DFT results

Crystal & Space group & Case & Method & Remark & Result \\
\hline
TaCoNiAl & #216 & - & DFT (LDA) & - & density of states N(E) averaged over approximately E$_F$ ± 0.2 eV 0.991 states/eV per atom; average electron speed at the Fermi level 2.211 10⁵ m/s \\
MgBe$_2$N$_2$ & #164 & (10$\bar{1}$1) slab, d$_{slab}$ = 6.8 Å & MACE-MPA-0 (machine-learned potential) & - & surface formation energy 1.4 J/m2 \\
alpha-germanium(IV) nitride & - & $\mathrm{Ta_{Ge}}$ (site 2 of 2), sublattice concentration 1/12 & WC & doubtful: it includes the strain energy of another functional's geometry & ΔE$_{sub}$ -0.2 eV \\
La$_2$PtPdP$_2$ & #38 & - & DFT-r2SCAN & - & cell volume per atom 21 Å³ per atom \\
Co$_4$Ni & #12 & (100) slab, d$_{slab}$ = 7.1 Å & DFT-PBEsol & - & total magnetic moment per atom 1.5 Bohr magnetons per atom \\
La$_2$Pd$_6$B & #166 & $\mathrm{P_{B}}$, sublattice concentration 1/4 & OFR2 & doubtful: it includes the strain energy of another functional's geometry & ΔE$_{sub}$ -1.0 eV \\
Ca$_5$RhPd$_4$ & #123 & (110) slab, d$_{slab}$ = 7.4 Å & r2SCAN+SOC & - & workfunction 3.3 eV \\
Ta$_3$Al & #63 & (010) slab, d$_{slab}$ = 4.7 Å & DFT-HSE06 & doubtful: it includes the strain energy of another functional's geometry & surface formation energy 2.5 J/m2 \\
Ba$_2$SiTe$_4$ & #11 & $\mathrm{Sr_{Ba}}$ (site 2 of 2), sublattice concentration 1/8 & DFT-HSE06 & - & ΔE$_{sub}$ 0.6 eV \\
lutetium trifluoride & #221 & neutral $\mathrm{H_{i}}$, 32-atom supercell & DFT-r2SCAN & - & total spin moment per cell 1 μ_B \\
CsAgO & #139 & neutral $\mathrm{V_{Ag}}$, 36-atom supercell & DD-RSH-CAM & doubtful: the cell's symmetry or starting geometry may have kept it from a lower structure & theoretical largest energy gap near the Fermi level 1.585 eV; theoretical HOMO-LUMO energy gap ΔE$_{HL}$ 0.979 eV; largest on-site spin moment 0.550 μ_B \\
Ca$_2$MgAg$_3$ & #164 & $\mathrm{Ta_{Ca}}$ (site 2 of 3), sublattice concentration 1/12 & DFT-HSE06 & - & density of states N(E) averaged over approximately E$_F$ ± 0.4 eV 0.462 states/eV per atom \\